At the transition-state theory on r2SCAN+rVV10 level, the reaction Ru(tmm)(CO)3 → Ru(tmm)(CO)2* + CO* (Ru(tmm)(CO)3 = tricarbonyl(trimethylenemethane)ruthenium) at a full inhibitor layer of methanesulfonic acid (bound by MeSO3H → CH3SO3* + ½ H2; 5.7 per nm²), less one molecule per cell, on Ru(0001) (clean surface) (1.57 nm² cell, gas at 10 Pa) (remark: not checked against measurements; a structure isn't fully relaxed; a surface atom is drawn up, over an unknown barrier; from a constrained structure, not a true saddle; the inhibitors move aside, over an unknown barrier; with estimated vibrations) shows a log10 of the first-order pre-exponential factor for reaction of the adsorbed species in s⁻¹ at 250 °C of 12.5 and a log10 of the first-order rate constant for reaction of the adsorbed species, in s⁻¹, at 250 °C of -25.7.

According to transition-state theory on r2SCAN+rVV10, the reaction AlMe3 → C3H8Al* + H* (by C-H scission; AlMe3 = trimethylaluminium) on Cu2O(100) with 5.6 bridging OH/nm² (model of native copper oxide) (1.43 nm² cell, gas at 10 Pa) (remark: this method missed its lab check on sticking probabilities; a lower path may exist; with estimated vibrations) has a log10 of the first-order pre-exponential factor for reaction of the adsorbed species in s⁻¹ at 250 °C of 12.8 and a log10 of the first-order rate constant for reaction of the adsorbed species, in s⁻¹, at 250 °C of 0.8.

At the transition-state theory on r2SCAN+rVV10 level, the reaction [C4H12NSi]* + Mo(PhEt)2 → [C4H12NSi]Mo(PhEt)* + PhEt (Mo(PhEt)2 = bis(ethylbenzene)molybdenum) at a full inhibitor layer of bis(dimethylamino)dimethylsilane (bound by SiMe2(NMe2)2 + H* → SiC4H12N* + C2H7N; 2.1 per nm²), less one molecule per cell, on amorphous SiO2 with 4.1 OH/nm² (1.45 nm² cell, gas at 10 Pa) (remark: not checked against measurements; a lower path may exist; from a constrained structure, not a true saddle; one patch of a glass that a learned potential made; the reference layer relaxed to a lower form; the slab has a lower form; with estimated vibrations) shows a log10 of the first-order pre-exponential factor for reaction of the adsorbed species in s⁻¹ at 250 °C of 12.7 and a log10 of the first-order rate constant for reaction of the adsorbed species, in s⁻¹, at 250 °C of -12.0.

According to transition-state theory on r2SCAN+rVV10, the reaction O-[C5H13O2Si]* + Ru(EtCp)2 → O-Ru(EtCp)* + [C5H13O2Si]EtCp* (Ru(EtCp)2 = bis(ethylcyclopentadienyl)ruthenium) at a full inhibitor layer of trimethoxy(propyl)silane (bound by Si(nPr)(OMe)3 + H* → SiC5H13O2* + CH4O; 2.5 per nm²), less one molecule per cell, on amorphous HfO2 with 6.7 OH/nm² (1.19 nm² cell, gas at 10 Pa) (remark: not checked against measurements; from a constrained structure, not a true saddle; one patch of a glass that a learned potential made; with estimated vibrations) has a log10 of the first-order pre-exponential factor for reaction of the adsorbed species in s⁻¹ at 250 °C of 12.5 and a log10 of the first-order rate constant for reaction of the adsorbed species, in s⁻¹, at 250 °C of -42.5.

At the transition-state theory on r2SCAN+rVV10 level, the reaction NMe3 → C3H8N* + H* (by C-H scission, with the H going to the surface's N; NMe3 = trimethylamine) on TiN(100) (clean surface) (1.16 nm² cell, gas at 10 Pa) (remark: this method missed its lab check on sticking probabilities; with estimated vibrations) shows a log10 of the first-order pre-exponential factor for reaction of the adsorbed species in s⁻¹ at 250 °C of 12.5 and a log10 of the first-order rate constant for reaction of the adsorbed species, in s⁻¹, at 250 °C of -0.1.

According to transition-state theory on r2SCAN+rVV10, the reaction [C2H3O2]* + MoO2Cl2 → Cl* + [C2H3O2]MoO2Cl* at a full inhibitor layer of acetic acid (bound by AcOH + OH* → C2H3O2* + H2O; 5.4 per nm²) on amorphous Al2O3 with 7.2 OH/nm² (1.11 nm² cell, gas at 10 Pa) (remark: not checked against measurements; from a constrained structure, not a true saddle; one patch of a glass that a learned potential made; the constraint may raise the top; the reference layer relaxed to a lower form; the slab has a lower form; the top lies beyond the product, and no barrier on the way was located; with estimated vibrations) has a log10 of the first-order pre-exponential factor for reaction of the adsorbed species in s⁻¹ at 400 °C of 13.2.

At the transition-state theory on r2SCAN+rVV10 level, the reaction Ru(tmm)(CO)3 → Ru(tmm)(CO)2* + CO (Ru(tmm)(CO)3 = tricarbonyl(trimethylenemethane)ruthenium) at a full inhibitor layer of methanesulfonic acid (bound by MeSO3H + NH2* → CH3SO3* + NH3; 3.4 per nm²) on a-Si3N4 with 4.3 NH2/nm² and 4.3 NH/nm² (1.16 nm² cell, gas at 10 Pa) (remark: not checked against measurements; from a constrained structure, not a true saddle; its edge-sharing tetrahedra may be unusually reactive; one patch of a glass that a learned potential made; the slab has a lower form; with estimated vibrations) shows a log10 of the first-order pre-exponential factor for reaction of the adsorbed species in s⁻¹ at 250 °C of 13.5 and a log10 of the first-order rate constant for reaction of the adsorbed species, in s⁻¹, at 250 °C of -24.0.

According to transition-state theory on r2SCAN+rVV10, the reaction MoO2Cl2 → MoO2Cl* + Cl* at a full inhibitor layer of acetylacetone (enol) (bound by Hacac → C5H7O2* + ½ H2; 3.3 per nm²), less one molecule per cell, on Mo(110) (clean surface) (1.54 nm² cell, gas at 10 Pa) (remark: not checked against measurements; from a constrained structure, not a true saddle; its electronic state is in doubt; with estimated vibrations) has a log10 of the first-order pre-exponential factor for reaction of the adsorbed species in s⁻¹ at 400 °C of 13.2 and a log10 of the first-order rate constant for reaction of the adsorbed species, in s⁻¹, at 400 °C of 8.5.

At the transition-state theory on r2SCAN+rVV10 level, the reaction [C5H14NSi]* + AlMe3 → Me* + [C5H14NSi]AlMe2* (AlMe3 = trimethylaluminium) at a full inhibitor layer of (dimethylamino)trimethylsilane (bound by SiMe3(NMe2) → SiC5H14N* + ½ H2; 2.0 per nm²) on W(110) (clean surface) (1.48 nm² cell, gas at 10 Pa) (remark: not checked against measurements; from a constrained structure, not a true saddle; with estimated vibrations) shows a log10 of the first-order pre-exponential factor for reaction of the adsorbed species in s⁻¹ at 250 °C of 9.7 and a log10 of the first-order rate constant for reaction of the adsorbed species, in s⁻¹, at 250 °C of 8.9.

According to transition-state theory on r2SCAN+rVV10, the reaction [CH3O]* + Ru(tmm)(CO)3 → [CH3O]Ru(tmm)(CO)2* + CO (Ru(tmm)(CO)3 = tricarbonyl(trimethylenemethane)ruthenium) at a full inhibitor layer of trimethoxy(propyl)silane (bound by Si(nPr)(OMe)3 → SiC5H13O2* + CH3O*; 1.3 per nm²) on bare C54 TiSi2(001) surface (1.57 nm² cell, gas at 10 Pa) (remark: not checked against measurements; a higher saddle may lie on the way; a spectator ligand has slipped on or left its metal; an unconfirmed saddle; the slab has a lower form; with estimated vibrations) has a log10 of the first-order pre-exponential factor for reaction of the adsorbed species in s⁻¹ at 250 °C of 13.1 and a log10 of the first-order rate constant for reaction of the adsorbed species, in s⁻¹, at 250 °C of 2.3.

According to transition-state theory on r2SCAN+rVV10, the reaction Hf(NMe2)4 → C8H23HfN4* + H* (by C-H scission; Hf(NMe2)4 = tetrakis(dimethylamido)hafnium) at a full inhibitor layer of butanethiol (bound by BuSH → C4H9S* + ½ H2; 6.1 per nm²) on Co(0001) (clean surface) (1.47 nm² cell, gas at 10 Pa) (remark: not checked against measurements; a surface atom is drawn up, over an unknown barrier; from a constrained structure, not a true saddle; with estimated vibrations) has a log10 of the first-order pre-exponential factor for reaction of the adsorbed species in s⁻¹ at 250 °C of 9.9 and a log10 of the first-order rate constant for reaction of the adsorbed species, in s⁻¹, at 250 °C of -37.6.

According to transition-state theory on r2SCAN+rVV10, the reaction HfCp(NMe2)3 → Hf(C5H5)(NMe2)2* + NMe2* (HfCp(NMe2)3 = (cyclopentadienyl)tris(dimethylamido)hafnium) at a full inhibitor layer of benzotriazole (bound by benzotriazole → C6H4N3* + ½ H2; 4.7 per nm²), less one molecule per cell, on Cu(111) (clean surface) (1.48 nm² cell, gas at 10 Pa) (remark: not checked against measurements; a surface atom is drawn up, over an unknown barrier; from a constrained structure, not a true saddle; the inhibitors move aside, over an unknown barrier; with estimated vibrations) has a log10 of the first-order pre-exponential factor for reaction of the adsorbed species in s⁻¹ at 250 °C of 9.8 and a log10 of the first-order rate constant for reaction of the adsorbed species, in s⁻¹, at 250 °C of -21.0.

According to transition-state theory on r2SCAN+rVV10, the reaction O-H* + MoO2Cl2 → O-MoO2Cl* + HCl at a full inhibitor layer of ethanol (bound by EtOH + OH* → C2H5O* + H2O; 4.1 per nm²), less one molecule per cell, on amorphous TiO2 with 4.1 OH/nm² (1.46 nm² cell, gas at 10 Pa) (remark: not checked against measurements; from a constrained structure, not a true saddle; one patch of a glass that a learned potential made; the products lie above the transition state; with estimated vibrations) has a log10 of the first-order pre-exponential factor for reaction of the adsorbed species in s⁻¹ at 400 °C of 13.2 and a log10 of the first-order rate constant for reaction of the adsorbed species, in s⁻¹, at 400 °C of 4.3.

At the transition-state theory on r2SCAN+rVV10 level, the reaction [C6H5N]H* + Hf(NMe2)4 → [C6H5N]Hf(NMe2)3* + HNMe2 (Hf(NMe2)4 = tetrakis(dimethylamido)hafnium) at a full inhibitor layer of aniline (bound by aniline + OH* → C6H6N* + H2O; 3.6 per nm²) on native cobalt oxide, modelled as wurtzite CoO(0001) with 5.7 bridging OH/nm² (1.40 nm² cell, gas at 10 Pa) (remark: not checked against measurements; with estimated vibrations) shows a log10 of the first-order pre-exponential factor for reaction of the adsorbed species in s⁻¹ at 250 °C of 7.8 and a log10 of the first-order rate constant for reaction of the adsorbed species, in s⁻¹, at 250 °C of -16.6.

At the transition-state theory on r2SCAN+rVV10 level, the reaction HfCl4 → HfCl3* + Cl* at a full inhibitor layer of butanethiol (bound by BuSH → C4H9S* + H*; 4.4 per nm²) on clean (010) surface of orthorhombic NiSi (Pnma, b < a and b < c) (1.13 nm² cell, gas at 10 Pa) (remark: not checked against measurements; from a constrained structure, not a true saddle; the slab has a lower form; with estimated vibrations) shows a log10 of the first-order pre-exponential factor for reaction of the adsorbed species in s⁻¹ at 250 °C of 11.6 and a log10 of the first-order rate constant for reaction of the adsorbed species, in s⁻¹, at 250 °C of 3.8.

At the transition-state theory on r2SCAN+rVV10 level, the reaction O-H* + Ru(PhEt)(Et-chd) → O-Ru(Et-chd)(PhEt·H)* (Ru(PhEt)(Et-chd) = (1-ethyl-1,4-cyclohexadiene)(ethylbenzene)ruthenium) on hydroxylated monoclinic ZrO2(-111) facet bearing 4.5 bridging OH groups per square nanometer (1.33 nm² cell, gas at 10 Pa) (remark: this method missed its lab check on sticking probabilities; a higher saddle may lie on the way; a lower path may exist; with estimated vibrations) shows a log10 of the first-order pre-exponential factor for reaction of the adsorbed species in s⁻¹ at 250 °C of 12.2 and a log10 of the first-order rate constant for reaction of the adsorbed species, in s⁻¹, at 250 °C of -8.6.